Computed values

With rev-vdW-DF2, we obtain for Bi₂PbSe₂Te₂ (No. 10) (+1.5% [100] uniaxial strain) (remark: doubtful: the gap is so narrow that the bands may be inverted) an average electron effective mass of 0.12 m_e. Calculations on Cl₅Sb (No. 194) with PBEsol+D3(BJ) yield an average electron effective mass of 0.59 m_e. With HSE06, we obtain for CoSb2-type IrN₂ (-1% [010] uniaxial strain) an average electron effective mass of 1.43 m_e. With r2SCAN, we obtain for MgMoN₂ (No. 194) ((0001)-plane biaxial strain: +3%) an average electron effective mass of 0.53 m_e. Calculations on ordered Na₀.₂₅Li₀.₇₅NbO₃ (No. 229) with AK13 (remark: doubtful) yield an average electron effective mass of 0.47 m_e. With MS1, we obtain for ClOYb (No. 166) (-2% [112̄0] uniaxial strain) an average electron effective mass of 1.22 m_e. With PBEsol, we obtain for NaO₈S₂Sc (No. 12) (remark: doubtful) an average electron effective mass of 2.38 m_e. Calculations on NiOs₂PdSn₄Ta₄ (No. 82) ((001)-plane biaxial strain: -1.5%) with r2SCAN yield an average electron effective mass of 0.62 m_e. With vdW-DF2, we obtain for BaBiCuS2Se (Cmcm) an average electron effective mass of 0.32 m_e. Calculations on Sc2SeO5 (Aem2) with r2SCAN+rVV10 yield an average electron effective mass of 1.45 m_e. With PBEsol, we obtain for double perovskite Ca₃O₆W (-1.2% [100] uniaxial strain) an average electron effective mass of 1.10 m_e. With HSE06+D3, we obtain for AsS₂ (No. 12) (+2% [010] uniaxial strain) an average electron effective mass of 0.55 m_e. Calculations on CdIn₄P₄Se (No. 160) with PBEsol yield an average electron effective mass of 0.04 m_e. Calculations on ordered In₀.₂Ga₀.₄Al₀.₄P (No. 20) with TM yield an average electron effective mass of 0.35 m_e. With r2SCAN, we obtain for CaHfNb₂O₈ (No. 119) an average electron effective mass of 0.84 m_e. Calculations on IrO₆Sc₃ (No. 148) ((0001)-plane biaxial strain: -1%) with r2SCAN yield an average electron effective mass of 2.50 m_e.